Simulation summary

Crystal & Case & Theory & Result \\
\hline
ZnO:Co (4.17 cat%), layered hexagonal structure with the layers fixed flat & stress-free, one quasi-random Zn46Co2O48 cell & r²SCAN+rVV10 & effective coordination number of Zn 4.4; mean bond length of Zn 2.024 Å; effective coordination number of Co 4.5; mean bond length of Co 2.025 Å; effective coordination number of O 4.4; mean bond length of O 2.024 Å \\
zinc blende ZnO co-doped with 4.17% Na and 4.17% B on the cation sites & stress-free, one quasi-random Zn44Na2B2O48 cell & r²SCAN+rVV10 & effective coordination number of Zn 3.9; mean bond length of Zn 1.963 Å; effective coordination number of B 4.0; mean bond length of B 1.516 Å; effective coordination number of Na 4.0; mean bond length of Na 2.165 Å \\
Zn,W:Hf$_{0.5}$Zr$_{0.5}$O$_{2}$, orthorhombic Pbcn, 6.25% Zn + 6.25% W on cation sites & stress-free, one quasi-random Hf14Zr14Zn2W2O64 cell & r²SCAN+rVV10 & effective coordination number of Zn 5.6; mean bond length of Zn 2.104 Å; effective coordination number of Hf 5.7; mean bond length of Hf 2.073 Å; effective coordination number of Zr 5.7; mean bond length of Zr 2.091 Å \\